DFT results

Calculations on the elementary step cyclo[CCH(O)CH2CH2CCHCHCH2]* + O* -> cyclo[CCH(O)CH2CH2CCHCHCH]* + OH* on the Rh(100) surface with rev-vdW-DF2 (remark: this method missed its lab check) yield an energy barrier measured from the isolated adsorbed reactants of 1.09 eV. With r²SCAN+rVV10//rev-vdW-DF2, we obtain for the reaction MoH2Cp2* + H* → MoH2(Cp)* + CpH* on Mo(321) precovered with 10.8 H per nm² (1.67 nm² cell) (remark: the same calculation in rev-vdW-DF2 missed its lab check on clean surfaces' barriers; an adsorbate's ring lies on the surface, and has nearly left its metal; a lower path, on which other bonds change too, may exist; only an estimate, as no saddle converged) an energy barrier measured from the isolated adsorbed reactants of 2.25 eV. Calculations on the reaction Ir(MeCp)(cod)* + O* → Ir(cod)* + cyclo[C(CH3)(O)CHCHCHCH]* on Ir(111) precovered with 7.4 O per nm² (1.61 nm² cell, cod: 1,5-cyclooctadiene) with r²SCAN+rVV10//rev-vdW-DF2 (remark: the same calculation in rev-vdW-DF2 missed its lab check on clean surfaces' barriers; includes a transfer of charge that depends on the cell, and is probably overstated; the barrier may be too high, as the path starts above the reactants' lowest state; the path may rise further; only an estimate, as no saddle converged) yield an energy barrier measured from the isolated adsorbed reactants of 2.82 eV. With optB88-vdW//rev-vdW-DF2, we obtain for the reaction Al(CH3CH(CH2)CH3)* + H* → Al* + CH3CH(CH3)CH3* on Al/Cu-terminated η2-CuAl(001) (axes b < c < a) (remark: the same calculation in rev-vdW-DF2 missed its lab check; a lower minimum lies just before the saddle) an energy barrier measured from the isolated adsorbed reactants of 1.40 eV.